At the PBEsol on HSE06 geometries level, Sb on N's site in wurtzite AlN (space group P63mc) (charge -1, spin 1/2, about Cs symmetry, nucleus: N with 4 Al at 1.86 to 1.93 Å, 1.93 Å from the atom with the most spin) shows a ¹⁴N isotropic hyperfine coupling constant of 27.2 MHz, a ¹⁴N dipolar HFCC A_dip (A∥ = A_iso + 2A_dip) of 1.09 MHz, an e²Qq/h (¹⁴N) of -0.72 MHz and a Voronoi atomic spin population ρ of 0.034 electrons.
According to DD-PBE0 on HSE06 geometries, a complex of B incorporated on the Ga sublattice and Mn incorporated on the Ga sublattice in wurtzite GaN (space group #186) (charge +1, spin 3/2, about C1 symmetry, nucleus: N with 1 Mn at 1.88 Å and 3 Ga at 2.00 to 2.01 Å, 1.88 Å from the atom with the most spin) has a ¹⁴N isotropic hyperfine coupling constant of -3.21 MHz, a ¹⁴N dipolar HFCC A_dip (A∥ = A_iso + 2A_dip) of -2.19 MHz, an e²Qq/h (¹⁴N) of 1.35 MHz and a Voronoi atomic spin population ρ of -0.073 electrons.